Compound  Symmetry  Functional  Result
Ca6Au5Sb  No. 71  r2SCAN meta-GGA  unscreened plasma energy of the conduction electrons 3.98 eV; lowest unscreened intraband plasma energy over electric-field directions 3.24 eV; lowest plasmon excitation energy 10.61 eV; plasmonic quality factor −ε1/ε2 at 633 nm 0.37; solar absorptance αs (opaque) 40 %; daylight transmission at 10 nm thickness 40 %
NiRh2Se4  C2/m  r2SCAN meta-GGA  interband ε2 averaged over 800–2500 nm 32